DFT results

According to B3LYP-D4/C-PCM with no outer waters, the aqueous [IrCl3(H2O)3] complex (S = 0 state in an octahedral environment) has an O–H bond length for the most positively charged H of 0.975 Å, an E_ZPE of 212.2 kJ/mol and a CN of Ir of 6.
At the B3LYP-D4/C-PCM with no outer waters level, [Ce(C2O4)(H2O)6]⁺ in aqueous solution (dodecahedral, doublet, ligand bound by 2 carboxyl O; ligand, in any protonation state: oxalate) shows an O–H bond length for the most positively charged H of 0.971 Å, an E_ZPE of 435.9 kJ/mol and a CN of Ce of 8.
According to B3LYP-D4/C-PCM with no outer waters, [Ni(C5H5N)(H2O)5]2+ (solvent: water) (octahedral, triplet, ligand bound by 1 ring N; ligand, in any protonation state: pyridine) has an O–H bond length for the most positively charged H of 0.971 Å, an E_ZPE of 565.6 kJ/mol and a CN of Ni of 6.
According to B3LYP-D4/C-PCM with no outer waters, the aqueous [Pd(SO4)(H2O)3] complex (square planar, singlet, ligand bound by 1 sulfuryl O; ligand, in any protonation state: sulfate) has an O–H bond length for the most positively charged H of 0.975 Å, an E_ZPE of 246.5 kJ/mol and a CN of Pd of 4.
At the B3LYP-D4/C-PCM with no outer waters level, [Cu(C3H4N2)(OH)(H2O)3]⁺ in aqueous solution (square pyramidal, doublet, ligand bound by 1 ring N, protonated at ring N; ligand, in any protonation state: pyrazole) shows an O–H bond length for the most positively charged H of 0.972 Å, an E_ZPE of 419.1 kJ/mol and a CN of Cu of 5.
According to B3LYP-D4/C-PCM with no outer waters, aqueous [In(S2O3)(H2O)5]⁺ (octahedral, singlet, ligand bound by 1 S; ligand, in any protonation state: thiosulfate) has an O–H bond length for the most positively charged H of 0.974 Å, an E_ZPE of 368.0 kJ/mol and a CN of In of 6.
At the B3LYP-D4/C-PCM with no outer waters level, [Ga(C3H4N2)(OH)(H2O)4]2+ (solvent: water) (octahedral, singlet, ligand bound by 1 ring N, protonated at ring N; ligand, in any protonation state: pyrazole) shows an O–H bond length for the most positively charged H of 0.973 Å, an E_ZPE of 491.0 kJ/mol and a CN of Ga of 6.
At the B3LYP-D4/C-PCM with no outer waters level, the aqueous [Ni(H2P2O7)(H2O)5] complex (octahedral, triplet, ligand bound by 1 phosphoryl O, protonated at phosphoryl O ×2; ligand, in any protonation state: pyrophosphate) shows an O–H bond length for the most positively charged H of 0.974 Å, an E_ZPE of 470.2 kJ/mol and a CN of Ni of 6.
According to B3LYP-D4/C-PCM with no outer waters, [Ga(C3H2O4)2(H2O)2]− in water (octahedral, singlet, ligand bound by 4 carboxyl O; ligand, in any protonation state: malonate) has an O–H bond length for the most positively charged H of 0.972 Å, an E_ZPE of 419.3 kJ/mol and a CN of Ga of 6.
At the B3LYP-D4/C-PCM with no outer waters level, [Mn(OH)2(H2O)4]⁺ in aqueous solution (octahedral environment, total spin 2) shows an O–H bond length for the most positively charged H of 0.972 Å, an E_ZPE of 323.5 kJ/mol and a CN of Mn of 6.
According to B3LYP-D4/C-PCM with no outer waters, [Hf(O2)(OH)3(H2O)2]− in water (distorted pentagonal bipyramidal, singlet, ligand bound by 2 O; ligand, in any protonation state: peroxide) has an O–H bond length for the most positively charged H of 0.971 Å, an E_ZPE of 233.6 kJ/mol and a CN of Hf of 7.
According to B3LYP-D4/C-PCM with no outer waters, [Fe(C6H4O2)2(H2O)2]− in water (distorted octahedral, sextet, ligand bound by 4 phenolic O; ligand, in any protonation state: catecholate) has an O–H bond length for the most positively charged H of 0.971 Å, an E_ZPE of 580.4 kJ/mol and a CN of Fe of 6.
According to B3LYP-D4/C-PCM with no outer waters, aqueous [Co(C5H7O2)(H2O)4]⁺ (octahedral, quartet, ligand bound by 2 carbonyl O; ligand, in any protonation state: acetylacetonate) has an O–H bond length for the most positively charged H of 0.971 Å, an E_ZPE of 547.9 kJ/mol and a CN of Co of 6.
At the B3LYP-D4/C-PCM with no outer waters level, [Ru(HS)(H2O)5]2+ (solvent: water) (octahedral, doublet; ligand, in any protonation state: sulfide) shows an O–H bond length for the most positively charged H of 0.974 Å, an E_ZPE of 362.6 kJ/mol and a CN of Ru of 6.
According to B3LYP-D4/C-PCM with no outer waters, [Ce(C3H3O4)(H2O)7]2+ (solvent: water) (capped square antiprismatic, doublet, ligand bound by 2 carboxyl O, protonated at carboxyl O; ligand, in any protonation state: malonate) has an O–H bond length for the most positively charged H of 0.971 Å, an E_ZPE of 609.3 kJ/mol and a CN of Ce of 9.
According to B3LYP-D4/C-PCM with no outer waters, [Ti(H3SiO4)2(H2O)4]2+ (solvent: water) (octahedral, singlet, ligand bound by 2 O, protonated at O ×6; ligand, in any protonation state: silicate) has an O–H bond length for the most positively charged H of 0.973 Å, an E_ZPE of 513.7 kJ/mol and a CN of Ti of 6.
According to B3LYP-D4/C-PCM with no outer waters, [Cu(NH2OH)(H2O)5]2+ (solvent: water) (octahedral, doublet, ligand bound by 1 amine N, protonated at O on N; ligand, in any protonation state: hydroxylamine) has an O–H bond length for the most positively charged H of 0.973 Å, an E_ZPE of 435.8 kJ/mol and a CN of Cu of 6.
According to B3LYP-D4/C-PCM with no outer waters, [TeOF(OH)4]− in water (S = 0 state in an octahedral environment) has an O–H bond length for the most positively charged H of 0.974 Å, an E_ZPE of 152.3 kJ/mol and a CN of Te of 6.
At the B3LYP-D4/C-PCM with no outer waters level, the aqueous [SbF2(OH)(H2O)2] complex (spin singlet, distorted square-pyramidal coordination) shows an O–H bond length for the most positively charged H of 0.971 Å, an E_ZPE of 164.3 kJ/mol and a CN of Sb of 5.
At the B3LYP-D4/C-PCM with no outer waters level, aqueous [WO2(C4H4O6)(OH)]⁻ (distorted octahedral, singlet, ligand bound by 1 alcohol O and 2 carboxyl O, protonated at alcohol O and carboxyl O; ligand, in any protonation state: L-tartrate) shows an O–H bond length for the most positively charged H of 0.980 Å, an E_ZPE of 294.9 kJ/mol and a CN of W of 6.
At the B3LYP-D4/C-PCM with no outer waters level, [Hf(H2O)8]⁴⁺ in the aqueous phase (SAP geometry, singlet spin state) shows an O–H bond length for the most positively charged H of 0.972 Å, an E_ZPE of 524.6 kJ/mol, a ν_sym(Hf–ligand) in the harmonic approximation of 451 1/cm and a CN of Hf of 8.
At the B3LYP-D4/C-PCM with no outer waters level, aqueous [In(C10H12N2O8)(H2O)2]⁻ (dodecahedral, singlet, ligand bound by 2 amine N and 4 carboxyl O; ligand, in any protonation state: ethylenediaminetetraacetate) shows an O–H bond length for the most positively charged H of 0.971 Å, an E_ZPE of 752.8 kJ/mol and a CN of In of 8.
According to B3LYP-D4/C-PCM with no outer waters, [Cr(C3H4N2)(OH)(H2O)4]2+ (solvent: water) (octahedral, quartet, ligand bound by 1 ring N, protonated at ring N; ligand, in any protonation state: pyrazole) has an O–H bond length for the most positively charged H of 0.973 Å, an E_ZPE of 491.9 kJ/mol and a CN of Cr of 6.
At the B3LYP-D4/C-PCM with no outer waters level, aqueous [WO2(C2H5O2)(OH)(H2O)] (distorted octahedral, singlet, ligand bound by 1 alcohol O and 1 alcohol OH, protonated at coordinated alcohol O; ligand, in any protonation state: ethylene glycol) shows an O–H bond length for the most positively charged H of 0.971 Å, an E_ZPE of 314.9 kJ/mol and a CN of W of 6.
According to B3LYP-D4/C-PCM with no outer waters, [In(HPO4)(H2O)5]⁺ in aqueous solution (octahedral, singlet, ligand bound by 1 phosphoryl O, protonated at phosphoryl O; ligand, in any protonation state: phosphate) has an O–H bond length for the most positively charged H of 0.974 Å, an E_ZPE of 397.6 kJ/mol and a CN of In of 6.
At the B3LYP-D4/C-PCM with no outer waters level, [Ga(H3SiO4)2(H2O)4]⁺ in aqueous solution (octahedral, singlet, ligand bound by 2 O, protonated at O ×6; ligand, in any protonation state: silicate) shows an O–H bond length for the most positively charged H of 0.971 Å, an E_ZPE of 519.4 kJ/mol and a CN of Ga of 6.
According to B3LYP-D4/C-PCM with no outer waters, the aqueous [Cu(C4H4NO2)(H2O)] complex (linear, singlet, ligand bound by 1 amide N; ligand, in any protonation state: succinimidate) has an O–H bond length for the most positively charged H of 0.973 Å, an E_ZPE of 275.5 kJ/mol and a CN of Cu of 2.
At the B3LYP-D4/C-PCM with no outer waters level, [CeF3(H2O)5]⁺ in aqueous solution (dodecahedral, S = 0) shows an O–H bond length for the most positively charged H of 0.971 Å, an E_ZPE of 326.0 kJ/mol and a CN of Ce of 8.
At the B3LYP-D4/C-PCM with no outer waters level, [MoOCl2(OH)2(H2O)]− in water (distorted Oh, 2S+1 = 2) shows an O–H bond length for the most positively charged H of 0.971 Å, an E_ZPE of 147.3 kJ/mol and a CN of Mo of 6.
According to B3LYP-D4/C-PCM with no outer waters, aqueous [CrCl2(H2O)4]⁺ (octahedral, quartet) has an O–H bond length for the most positively charged H of 0.974 Å, an E_ZPE of 270.8 kJ/mol and a CN of Cr of 6.
At the B3LYP-D4/C-PCM with no outer waters level, [SnCl3(OH)]²⁻ in aqueous solution (disphenoidal, singlet) shows an O–H bond length for the most positively charged H of 0.973 Å, an E_ZPE of 37.4 kJ/mol and a CN of Sn of 4.
According to B3LYP-D4/C-PCM with no outer waters, [Co(NH2OH)(OH)(H2O)4]⁺ in aqueous solution (octahedral, quartet, ligand bound by 1 amine N, protonated at O on N; ligand, in any protonation state: hydroxylamine) has an O–H bond length for the most positively charged H of 0.971 Å, an E_ZPE of 400.4 kJ/mol and a CN of Co of 6.